Simulation summary

PET-OMAD-S (machine-learned potential) run on LiAg₃Se₂ [C2/m, #12] finished: ω_max(Γ) of the simulation cell = 248.9 cm-1
DFT-PBE run on GeS, sheet finished: ω_max(Γ) of the simulation cell = 333.4 cm-1
MACE-MPA-0+D3(BJ) (machine-learned potential) run on LaScO3 [C2/m] finished: ω_max(Γ) of the simulation cell = 601.0 cm-1
DFT-PBEsol run on ScBN₂ [P3m1, #156] finished: ω_max(Γ) of the simulation cell = 1159 cm-1
DFT-PBEsol run on Sn3GeO8 [P2] finished: ω_max(Γ) of the simulation cell = 730.1 cm-1, ΔH_mix relative to SnO₂ (Pbcn) and GeO₂ (Pbcn) = 20.04 meV per atom
PET-MAD-S 1.6 (machine-learned potential) run on Zr2SnPbH6 [Amm2] finished: ω_max(Γ) of the simulation cell = 1517 cm-1
DFT-PBEsol run on Sn₃PbSe₄ [Pm3̄m, #221] finished: ω_max(Γ) of the simulation cell = 107.3 cm-1, ΔH_mix relative to SnSe (Fm3̄m) and PbSe (Fm3̄m) = 4.233 meV per atom
DFT-PBE run on xenotime-type scandium arsenate finished: ω_max(Γ) of the simulation cell = 853.3 cm-1
GFN1-xTB (tight binding) run on Pb6Se2STe3 [Cm] finished: ω_max(Γ) of the simulation cell = 241.0 cm-1
SevenNet-0 (machine-learned potential) run on Ta₃SbO₈F₄ [Fmmm, #69] finished: ω_max(Γ) of the simulation cell = 968.6 cm-1
DFT-PBE run on cubic lead titanium oxide [Pm3̄m, #221] finished: ω_max(Γ) of the simulation cell = 765.3 cm-1
PET-MAD-S 1.6+D3(BJ) (machine-learned potential) run on ordered Cs₀.₅K₀.₅HF₂ [I422, #97] finished: ω_max(Γ) of the simulation cell = 1511 cm-1, ΔH_mix relative to CsHF₂ (I4/mcm) and KHF₂ (I4/mcm) = 35.02 meV per atom
DFT-PBE run on selenium (Se) [C2, #5] finished: ω_max(Γ) of the simulation cell = 234.0 cm-1
DFT-r2SCAN run on zinc blende Si₀.₅Ge₀.₅ finished: ω_max(Γ) of the simulation cell = 414.8 cm-1, ΔH_mix from the Fd3̄m end members Si and Ge = 13.78 meV per atom
DFT (LDA) run on Th3Sc [Pm-3m] finished: ω_max(Γ) of the simulation cell = 154.4 cm-1
PET-MAD-S 1.6 (machine-learned potential) run on AlB₂N₃, free-standing 2D crystal finished: ω_max(Γ) of the simulation cell = 1199 cm-1
MACE-MPA-0 (machine-learned potential) run on Sr2Sb2BiP [Imma] finished: ω_max(Γ) of the simulation cell = 324.9 cm-1
PBEsol+D3(BJ) run on zinc blende aluminum arsenide finished: ω_max(Γ) of the simulation cell = 392.9 cm-1
MACE-MPA-0 (machine-learned potential) run on calcium metasilicate (CaSiO₃) [R3̄c, #167] finished: ω_max(Γ) of the simulation cell = 1025 cm-1
DFT-PBEsol run on Li2TaNbO6 [I4mm] finished: ω_max(Γ) of the simulation cell = 956.5 cm-1
PET-OMAD-S (machine-learned potential) run on hawleyite (cadmium(II) sulfide) finished: ω_max(Γ) of the simulation cell = 279.6 cm-1
PET-OMat-S (machine-learned potential) run on Ag10NiPdSn4 [Fmm2] finished: ω_max(Γ) of the simulation cell = 155.3 cm-1, ΔH_mix relative to Ag₅NiSn₂ (Pmm2) and Ag₅PdSn₂ (Pmm2) = -0.425 meV per atom
MACE-MPA-0 (machine-learned potential) run on Co₄Cu₇Si [P4̄3m, #215] finished: ω_max(Γ) of the simulation cell = 276.9 cm-1, ΔH_mix relative to CoSi₂ (Fm3̄m) and CoCu₂ (Fm3̄m) = -8.982 meV per atom
PET-OMAD-S (machine-learned potential) run on InGa₂Sn₃ [I4̄m2, #119] finished: ω_max(Γ) of the simulation cell = 161.1 cm-1